compound; space group; system; theory; remark; substitutional energy [eV]
Y2C3N6; R-3c, No. 167; Ti on the Y site (Ti_Y), 1 out of 8; GGA-PBEsol; -; 2.8
Li2CdSiO4; Pmn21, No. 31; In on the Si site (In_Si), 1 out of 4; SOGGA; -; 7.8
2H β-CuCNS; -; vanadium on the Cu site, 1 out of 8; r2SCAN meta-GGA; -; 0.8
černýite (Cu2CdSnS4); -; Pd on the Cu site (Pd_Cu), 1 out of 8; GGA-PBEsol; -; 0.8
Zr4Co7Ge6; Im-3m, No. 229; Sn on the Ge site (Sn_Ge), 1 out of 12; AM05; doubtful: it includes the strain energy of another functional's geometry; 1.2
Te; Pm-3m, No. 221; In at a substitutional site (In_Te), 1 out of 64; r2SCAN meta-GGA; doubtful: the k-mesh, or the interpolation on it, may be too coarse; -0.7
ordered NbAs0.5P0.5; C2, No. 5; Ta on the Nb site (Ta_Nb) (site 5 of 5), 1 out of 16; rev-vdW-DF2; doubtful: it includes the strain energy of another functional's geometry; 0.2
MgCd2Hg4Te7; P1; Al substituting for Cd (site 2 of 2), 1 in 4; GGA-PBEsol; doubtful; 0.4
HfZr4TiN6; P3m1, No. 156; Mo on the Zr site (Mo_Zr) (site 1 of 4), 1 out of 16; r2SCAN meta-GGA; -; 3.3
LaCu2Bi2S2O4; C2/m, No. 12; B on the S site (B_S), 1 out of 8; HSE06+D3(BJ); -; 2.6
Y5Si3; P63/mcm, No. 193; Pd on the Si site (Pd_Si), 1 out of 12; PET-OMat-S (machine-learned potential); -; 0.5
A15 Mo3Ge; Pm-3n; Rh substituting for Mo, 1 in 24; r2SCAN+SOC; doubtful: it includes the strain energy of another functional's geometry; 0.7
InAl3B2As6; P1, No. 1; Si on the B site (Si_B) (site 1 of 2), 1 out of 4; AM05; doubtful: it includes the strain energy of another functional's geometry; -1.0
PtIn2; Fm-3m; Mo substituting for Pt, 1 in 8; MS-PBEl; doubtful: it includes the strain energy of another functional's geometry; 3.6
LaScCu4; Cmmm; Fe substituting for Cu, 1 in 16; GGA-PBEsol; -; 1.0
TiSi2; C2/c, No. 15; Nb on the Ti site (Nb_Ti), 1 out of 10; PET-OMAD-S (machine-learned potential); -; 0.4
Ti4Fe3Ni; Pmmm; Zr substituting for Ti (next to 8 Fe), 1 in 16; DFT-LDA; doubtful: it includes the strain energy of another functional's geometry; 0.8
stannite Cu2ZnGeTe4; -; Si on the Ge site (Si_Ge), 1 out of 4; HSE06 hybrid DFT; doubtful: it includes the strain energy of another functional's geometry; -0.1
Sc5CSe4; I4/m; S substituting for Se, 1 in 12; GAM; doubtful: it includes the strain energy of another functional's geometry; -0.6
Zr3Ni4Bi2Sb2; Fmm2, No. 42; vanadium on the Zr site (site 2 of 2), 1 out of 9; PET-OMat-S (machine-learned potential); -; 2.0
MoAlB4; Immm; C substituting for B, 1 in 16; PET-MAD-S 1.6 (machine-learned potential); -; 1.6
Ti3AlC; R-3m, No. 166; Cd on the Al site (Cd_Al), 1 out of 7; HSE06 hybrid DFT; -; 0.6
M'-type GdTaO4; -; Ir on the Ta site (Ir_Ta), 1 out of 4; SevenNet-l3i5+D3(BJ) (machine-learned potential); -; 9.1
HgGa4P4Se; Cm; Sn substituting for P (site 1 of 4), 1 in 12; PET-OMat-S (machine-learned potential); -; 1.6